Crystal; Space group; System; Theory; Remark; Result
hexagonal NiRu2Mo3; P-6m2; (11-20) slab, t_film = 6.8 Å; DFT-LDA; -; density of states within about 0.2 eV of the Fermi level 1.067 states/eV per atom
tetragonal ZnIr2V; P4/mmm; (110) slab, t_film = 7.9 Å; hybrid DFT (HSE06); -; density of states within about 0.2 eV of the Fermi level 0.549 states/eV per atom
Sn2Ir; -; (311) thin film, thickness ≈ 8 Å, Ge substituted for the outermost Sn; HISS; -; density of states within about 0.2 eV of the Fermi level 0.457 states/eV per atom
tetragonal Zn3PtBa; I4mm; (100) slab, t_film = 6.6 Å; hybrid DFT (HSE06); -; density of states within about 0.2 eV of the Fermi level 0.336 states/eV per atom
tetragonal YMg2; I41/amd; (001) slab, t_film = 6.9 Å; r²SCAN+D3(BJ)-ATM+SOC; -; density of states within about 0.2 eV of the Fermi level 0.766 states/eV per atom
tetragonal SnRuCa; P4/nmm; -; BLYP; -; density of states within about 0.2 eV of the Fermi level 0.356 states/eV per atom
β-Nb2C; -; (10-10) slab, t_film = 10.9 Å; r²SCAN+SOC; -; density of states within about 0.2 eV of the Fermi level 0.531 states/eV per atom
rhombohedral InPd2Sr; R-3m; -; mBEEF; -; density of states within about 0.2 eV of the Fermi level 0.483 states/eV per atom
InNiPtHf; -; (110) thin film, slab thickness of about 9 Å; DFT (PBEsol); -; density of states within about 0.2 eV of the Fermi level 0.661 states/eV per atom
WMoC2; Imm2; -; EV93; -; density of states within about 0.2 eV of the Fermi level 0.179 states/eV per atom
Nb6Cr7; R-3m; (10-11) surface, 4.2 Å film; hybrid DFT (HSE06); -; density of states within about 0.2 eV of the Fermi level 0.794 states/eV per atom
trigonal Mo2C; P-31m; (10-10) slab, t_film = 4.5 Å; r²SCAN+SOC; -; density of states within about 0.2 eV of the Fermi level 0.926 states/eV per atom
VPd5; Cmmm; -; DFT (PBEsol); -; "density of states within about 0.2 eV of the Fermi level 1.036 states/eV per atom; spin polarisation near the Fermi level 25.53 %; largest spin moment on one atom 0.567 μB"
monoclinic RhV4; C2/m; (010) slab, t_film = 8.3 Å; r²SCAN-L; -; density of states within about 0.2 eV of the Fermi level 1.195 states/eV per atom
tetragonal Hf4C3N; P4/mmm; (110) slab, t_film = 6.9 Å; DFT (r2SCAN); -; density of states within about 0.2 eV of the Fermi level 0.171 states/eV per atom
tetragonal Cu2AgNi; I4/mmm; (100) slab, t_film = 5.6 Å; TM; doubtful; density of states within about 0.2 eV of the Fermi level 0.589 states/eV per atom
GaPdMg; -; (10-10) thin film, ~8 Å thick, indexed on the ordered crystal's axes; BLYP; -; density of states within about 0.2 eV of the Fermi level 0.410 states/eV per atom
Sc3Pt2Ga3; -; (10-10) film, about 12 Å thick (on the ordered crystal's own axes), with Pd for the outermost Pt; BEEF-vdW; doubtful; density of states within about 0.2 eV of the Fermi level 0.591 states/eV per atom
monoclinic RhNb; P21/m; -; DFT (PBEsol); -; "density of states within about 0.2 eV of the Fermi level 0.806 states/eV per atom; mean Fermi velocity 4.339 10⁵ m/s"
trigonal Ru3Nb2Ti; P-3m1; (11-20) slab, t_film = 8.8 Å; hybrid DFT (HSE06); doubtful; density of states within about 0.2 eV of the Fermi level 0.447 states/eV per atom
LaV6Sn6; P6/mmm; (10-11) surface, 8.4 Å film; hybrid DFT (HSE06); -; density of states within about 0.2 eV of the Fermi level 0.491 states/eV per atom
tetragonal Sn2GaSb; I-42d; (110) slab, t_film = 4.5 Å; HSEsol; -; density of states within about 0.2 eV of the Fermi level 0.320 states/eV per atom
tetragonal Pt8V; I4/mmm; -; DFT (PBEsol); -; "density of states within about 0.2 eV of the Fermi level 1.006 states/eV per atom; shear modulus (Hill average) 100.3 GPa; Young's modulus (Hill average) 269.6 GPa; elastic constant C11 416.6 GPa; elastic constant C12 199.0 GPa; elastic constant C13 241.0 GPa"
tetragonal Ag2Ca3; P4/mbm; -; MS0; -; density of states within about 0.2 eV of the Fermi level 0.719 states/eV per atom
MoPd5; Cmmm; -; DFT-LDA; -; density of states within about 0.2 eV of the Fermi level 0.883 states/eV per atom
tetragonal Nb6Ta; I4/mmm; (100) slab, t_film = 8.2 Å; HISS; -; density of states within about 0.2 eV of the Fermi level 0.646 states/eV per atom
tetragonal NbYSi; I4/mmm; (100) slab, t_film = 7.9 Å; hybrid DFT (HSE06); -; density of states within about 0.2 eV of the Fermi level 0.923 states/eV per atom
BaAsF; Cmcm; (110) surface, 8.5 Å film; optB88-vdW; doubtful; density of states within about 0.2 eV of the Fermi level 0.349 states/eV per atom
cubic CuTeSe; P213; (001) slab, t_film = 9.4 Å; DFT (r2SCAN); -; density of states within about 0.2 eV of the Fermi level 0.682 states/eV per atom
V3Cu; Cmmm; (010) surface, 3.9 Å film; r²SCAN+D3(BJ); -; density of states within about 0.2 eV of the Fermi level 1.147 states/eV per atom
Ta3WMo2; P4/mmm; (110) surface, 9.0 Å film; r²SCAN+rVV10; -; density of states within about 0.2 eV of the Fermi level 0.794 states/eV per atom
monoclinic Mo3Ta4; C2/m; -; DFT-LDA; -; density of states within about 0.2 eV of the Fermi level 0.695 states/eV per atom